Computed values

amorphous Si40C44H60 (SiC:H, [H] = 42 at.%), reaction Si-C + HBr → Si-Br + H-C of one molecule with one Si-C bond, at one 1.88 Å bond picked as typical, with the attacked Si bonded to 3 C and 1 Si, and the leaving C to 2 H and 2 Si at angles of 101°, 113° and 116° to the bond by transition-state theory on r2SCAN+rVV10 (remark: not checked against measurements; the glass is a bond-switching model; other bonds change too; a higher saddle may lie on the way; no tunnelling or back reaction) => log10(A/s⁻¹) at 900 °C (ZPE term included in A) 13.5